* reaction N2* → 2 N* on N/Ti-terminated TiN(100): harmonic transition-state theory on optB88-vdW//rev-vdW-DF2 (remark: the same calculation in rev-vdW-DF2 missed its lab check on barriers; a much lower path may exist) log10 of the forward rate constant in s⁻¹ (200 °C) -26.4, log10 of the forward rate constant in s⁻¹ (300 °C) -19.9, log10 of the forward rate constant in s⁻¹ (400 °C) -15.2, log10 of the backward rate constant in s⁻¹ (300 °C, per site at unit coverages) 4.5, log10 of the reaction probability per collision from the gas (300 °C) -30.6
* MoSi2 in I4/mmm, C11b phase, strained along the (110) normal, no lateral cell relaxation: DFT-r2SCAN lowest phonon frequency (over a small supercell's wavevectors without the translations, negative if imaginary, at 6% tensile strain) 4.68 THz, lowest phonon frequency (over a small supercell's wavevectors without the translations, negative if imaginary, at 9% tensile strain) 3.32 THz
* gaseous CdF2⁻, doublet, anion of: cadmium difluoride: ωB97X-D3(BJ) Hirshfeld charge on the Cd atom 0.09 e, Hirshfeld charge on each F atom -0.55 e, Hirshfeld spin population on the Cd atom 0.85, Hirshfeld spin population on each F atom 0.08
* gaseous Ru(allyl)I(CO)3, name: (allyl)tricarbonyliodoruthenium: B2GP-PLYP-D3(BJ)//ωB97X-D3(BJ) (remark: not checked against measurements; probably a little low, as the bonds to iodine come out too short) vertical electron affinity 0.23 eV, anion vertical detachment energy (the anion is rearranged) 2.76 eV
* I_S defect in a free-standing 2H-WS2 monolayer: r2SCAN+rVV10 with spin–orbit coupling (remark: such values missed their lab check) transition level above valence band (+1/0) 0.97 eV, transition level below conduction band (+1/0) 0.74 eV, transition level relative to the vacuum level (+1/0) -4.75 eV, transition level above valence band (0/-1) 1.92 eV, transition level below conduction band (0/-1) -0.21 eV, transition level relative to the vacuum level (0/-1) -3.80 eV
* β-Si3N4(0001) with 6.0 × 10¹⁴ cm⁻² OH and 6.0 × 10¹⁴ cm⁻² NH, reaction O-H* + Ru(EtCp)2 → O-Ru(EtCp)* + EtCpH (Ru(EtCp)2 = bis(ethylcyclopentadienyl)ruthenium) at a full inhibitor layer of bis(dimethylamino)dimethylsilane (bound by SiMe2(NMe2)2 + H* → SiC4H12N* + C2H7N; 2.0 per nm²), at a gas pressure of 10 Pa, in a 1.50 nm² simulation cell: transition-state theory on r2SCAN+rVV10 (remark: not checked against measurements; from a constrained structure, not a true saddle; the final products' energy is unknown; the slab has a lower form; with estimated vibrations) log10 of the net rate per site in s⁻¹, ignoring competing reactions (150 °C) -43.9, log10 of the net rate per site in s⁻¹, ignoring competing reactions (250 °C) -35.7, log10 of the net rate per site in s⁻¹, ignoring competing reactions (350 °C) -30.2
* gas-phase dissociative ionization e⁻ + i-C3F7I → CF3CICF3 + F⁺ + 2 e⁻, parent molecule: heptafluoro-2-iodopropane: PBE0-D3(BJ)//ωB97X-D3(BJ) thermochemical threshold energy at 0 K 21.68 eV
* gas-phase reaction Se(NEtMe)2 → Se(NEtMe) + NEtMe: a collision-limit estimate on r2SCAN-D4//PBE0-D3(BJ) (remark: not checked against measurements) log10 of an upper bound on the high-pressure rate constant in s⁻¹ (200 °C) 4.2, log10 of an upper bound on the high-pressure rate constant in s⁻¹ (300 °C) 7.1, log10 of an upper bound on the high-pressure rate constant in s⁻¹ (400 °C) 9.1